FeMg2SrH8 in No. 164, (10-10) surface plane, 3.9 Å film by GGA-PBE (remark: doubtful) → specific surface energy 0.5 J/m2
CuAl in No. 166, (10-10) surface plane, 4.8 Å film by EAM (force field) → specific surface energy 1.4 J/m2
Au in Fm-3m, (111) surface, 7.1 Å film by EAM (force field) → specific surface energy 0.8 J/m2 [observed: Au (Fm-3m): mean surface energy 1.41 J/m² (at melting point, in vacuum, zero creep)]
SrH2 in No. 225, (111) surface plane, 6.8 Å film by GGA-PBEsol (remark: doubtful: it includes the strain energy of another functional's geometry) → specific surface energy 0.4 J/m2
CoPtOSe in No. 160, (11-20) surface plane, 7.9 Å film by SevenNet-l3i5 (machine-learned potential) → specific surface energy 0.2 J/m2
Al5Cd in No. 10, (001) surface plane, 21.6 Å film by WC (remark: doubtful: it includes the strain energy of another functional's geometry) → specific surface energy 0.9 J/m2
ordered PbS0.5Se0.5 in No. 129, (100) surface plane, 8.6 Å film by GGA-PBEsol → specific surface energy 0.3 J/m2
TaNbAsP in Imm2, (100) surface, 5.0 Å film by GGA-PBEsol → specific surface energy 2.7 J/m2
TiTa3NbC5 in Imm2, (010) surface, 8.9 Å film by PET-OMat-S (machine-learned potential) → specific surface energy 1.2 J/m2
Ag in No. 225, (111) surface plane, 12.0 Å film by PBE+D3(BJ) → specific surface energy 1.4 J/m2 [observed: Ag (Fm-3m): mean surface energy 1.14 J/m²]
AlPtLa2Si2 in No. 44, (100) surface plane, 4.3 Å film by GGA-PBE → specific surface energy 1.2 J/m2
NiPdGe2 in No. 26, (010) surface plane, 12.0 Å film by MACE-MPA-0 (machine-learned potential) → specific surface energy 1.3 J/m2
layered hexagonal AlN in P63/mmc, (10-10) surface, 17.2 Å film by PBEsol+D3(BJ) (remark: doubtful: it includes the strain energy of another functional's geometry) → specific surface energy 2.5 J/m2
4H-Cu, (0001) surface plane, 18.7 Å film by PBEsol+D3(BJ) (remark: doubtful: the k-mesh, or the interpolation on it, may be too coarse) → specific surface energy 2.7 J/m2 [observed: Cu (Fm-3m): mean surface energy 1.78 J/m²]
Sn3PbO8 in No. 65, (100) surface plane, 6.8 Å film by PBE+D3 (remark: doubtful: it includes the strain energy of another functional's geometry) → specific surface energy 1.1 J/m2
Cu4Pt in No. 71, (001) surface plane, 13.0 Å film by GGA-PBEsol → specific surface energy 2.1 J/m2
sphalerite (ZnS), (110) surface plane, 5.8 Å film by GGA-PBE → specific surface energy 0.4 J/m2
NiCoGeSi in No. 26, (010) surface plane, 11.6 Å film by r²SCAN → specific surface energy 2.2 J/m2
ordered Sn0.5Ge0.5O2 in No. 113, (100) surface plane, 9.2 Å film by GGA-PBEsol → specific surface energy 1.1 J/m2
NiCoSi2 in No. 4, (100) surface plane, 13.2 Å film by MACE-MPA-0 (machine-learned potential) → specific surface energy 2.0 J/m2
ordered Sc0.5In0.5N in No. 166, (11-20) surface plane, 4.9 Å film by MACE-MPA-0 (machine-learned potential) → specific surface energy 1.8 J/m2
zinc-blende AlSb, (110) surface plane, 19.8 Å film by GGA-PBE → specific surface energy 0.5 J/m2
MoTaN2 in No. 164, (10-10) surface plane, 7.4 Å film by GGA-PBEsol → specific surface energy 2.4 J/m2
fluorite-type Ga2Pt in No. 225, (110) surface plane, 4.2 Å film by PET-MAD-S 1.6 (machine-learned potential) → specific surface energy 1.1 J/m2